DFT results

compound & space group & system & theory & result \\
\hline
Al2CTe & R3m, #160 & (11-20)-oriented surface, 5.4 Å film & WC & conduction band minimum below the vacuum level 4.13 eV \\
Zr3HfN4 & Pm-3m, #221 & - & DFT (PBEsol) & atomic volume 11.7 Å3/atom \\